Computed values

We ran r2SCAN+U on MgScVO₄ (space group #12) and found that its electron density-of-states effective mass is 20 mₑ, its conduction-band effective DOS at 300 K is 2.2e+21 cm⁻³, its spacing of the two lowest conduction bands in the spin channel of the CBM is 0.00 eV, its hole effective mass is 16 mₑ, its hole DOS mass m_dh is 14 mₑ and its N_v at 300 K is 1.3e+21 cm⁻³.